Calculated properties

Al(111) on Pt2Si(112) (ThH2 structure) | r²SCAN+rVV10 | interface distance d_int: 2.01 Å
ScRh3(100) [Pm-3m] on top of SrS2(001) [I4/mcm] | r²SCAN+rVV10 (remark: this method failed a lab check: work of separation) | interfacial work of separation: 3.31 J/m2
Cr(110) on Sr-ended SrHfO3(101) (orthorhombic perovskite structure) | r²SCAN+rVV10 with HSE06 band edges | electron injection barrier: 1.83 eV
a-HfSiO4–largely disordered BeTa interface, interfacial oxygen 2 nm⁻² | r²SCAN with HSE06 band edges (remark: a learned potential made the glass; doubtful) | hole injection barrier: 4.744 eV
Re(10-10) [P63/mmc] on top of ZrNi3(0001) [P63/mmc] | r²SCAN+rVV10 | interfacial work of separation: 5.23 J/m2 | closest atomic contact across the interface: 2.51 Å | ΔΦ (Re relative to ZrNi3): 0.14 eV
largely disordered Al on amorphous HfO2 with 7 O/nm² between them | r²SCAN (remark: a learned potential made the glass) | Φm,vac (separated metal slab): 4.615 eV
AlInN2(100) [Pmc21] [wurtzite (11-20)] grown on GaAs(110) [F-43m] | r²SCAN+rVV10 with HSE06 band edges | VBO (AlInN2 − GaAs): -1.17 eV | CBO (AlInN2 − GaAs): 0.04 eV
Ta2B(101) [I4/mcm]/SiO2(101) [I-42d] stack | r²SCAN+rVV10 with HSE06 band edges (remark: this method failed a lab check: a barrier's change between two metals on one substrate) | electron injection barrier: 2.24 eV | hole injection barrier: 5.59 eV